According to PBE+D3(BJ), a two-dimensional crystal of Sn5S7Se3 (space group #8) (1 layer) (remark: doubtful) has an E_vac − E_VBM of 6.2 eV.
According to DFT (PBEsol), Zn-site Cu (site 1 of 3) in Hg2Zn3S2Te3 (space group #8) (1 in 9) has an energy of substitution of 0.8 eV.
At the DFT (PBE) level, a neutral missing P atom in K4ZnP2 (space group #166) (under +1% of biaxial strain in the (0001) plane, 28-atom cell, from the pure elements) (remark: doubtful: it includes the strain energy of another functional's geometry) shows a formation energy of 2.6 eV.
At the PBEsol+D3(BJ) level, the (100) surface of Cd2ZnS2Se (space group Imm2) (4.1 Å film) shows an E_vac − E_VBM of 5.9 eV.